DFT results

When Mg5V4O9 in P-31m is calculated with DFT-r2SCAN, the theoretical density is 4.53 g cm⁻³, the energy relative to the most stable decomposition products is 26 meV/atom and the crystal binding energy relative to isolated atoms is 5.56 eV per atom. When eta-Nb3Ni2Si is calculated with DFT-PBEsol, the theoretical density is 8.27 g cm⁻³, the energy relative to the most stable decomposition products is 50 meV/atom and the DOS at the Fermi level is 0.81 per eV per atom. We ran r2SCAN+rVV10 on CsSn9Se12S6 in P-3m1, no. 164 and found that its theoretical density is 4.22 g cm⁻³, its energy relative to the most stable decomposition products is 31 meV/atom, its crystal binding energy relative to isolated atoms is 3.47 eV per atom and its DOS at the Fermi level is 0.24 per eV per atom. When potassium zirconium nitride (KZr2N3) in R3m, no. 160 is calculated with DFT-r2SCAN, the theoretical density is 5.14 g cm⁻³ and the crystal binding energy relative to isolated atoms is 5.85 eV per atom. We ran DFT-r2SCAN on YScAl in I4/mmm and found that its theoretical density is 3.49 g cm⁻³, its energy relative to the most stable decomposition products is 36 meV/atom, its crystal binding energy relative to isolated atoms is 4.23 eV per atom and its DOS at the Fermi level is 0.57 per eV per atom. We ran DFT-r2SCAN on cobalt zirconium bromide (CoZr7Br6) in R-3, no. 148 and found that its theoretical density is 5.49 g cm⁻³, its energy relative to the most stable decomposition products is 223 meV/atom and its crystal binding energy relative to isolated atoms is 4.58 eV per atom. We ran DFT-r2SCAN on thorium iridium arsenide (ThIr2As) in P21/c, no. 14 and found that its theoretical density is 14.59 g cm⁻³, its energy relative to the most stable decomposition products is 86 meV/atom, its crystal binding energy relative to isolated atoms is 6.60 eV per atom and its DOS at the Fermi level is 0.36 per eV per atom. When cubic silver phosphate is calculated with DFT-r2SCAN, the theoretical density is 6.38 g cm⁻³, the energy relative to the most stable decomposition products is 12 meV/atom and the crystal binding energy relative to isolated atoms is 4.14 eV per atom. In experiments on it, the density is 6.39 g/cm³. We ran rev-vdW-DF2 on Y4O3I4 in Pmm2, no. 25 and found that its theoretical density is 5.44 g cm⁻³ and its energy relative to the most stable decomposition products is -6 meV/atom. We ran DFT-r2SCAN on CaNiPt4 in P-6m2 and found that its theoretical density is 14.00 g cm⁻³, its energy relative to the most stable decomposition products is 69 meV/atom, its crystal binding energy relative to isolated atoms is 5.43 eV per atom and its DOS at the Fermi level is 0.62 per eV per atom. We ran DFT-r2SCAN on zinc gallium nitride (ZnGa11N12) in P31m, no. 157 and found that its theoretical density is 6.04 g cm⁻³, its energy relative to the most stable decomposition products is 53 meV/atom, its crystal binding energy relative to isolated atoms is 4.28 eV per atom and its DOS at the Fermi level is 0.17 per eV per atom. We ran DFT-r2SCAN on barium titanium oxide (Ba2Ti3O8) in Cmmm, no. 65 and found that its theoretical density is 5.68 g cm⁻³, its energy relative to the most stable decomposition products is 63 meV/atom and its crystal binding energy relative to isolated atoms is 6.48 eV per atom. Measurements on Ba2Ti3O8 (phase not stated) find a density of 5.91 g/cm³.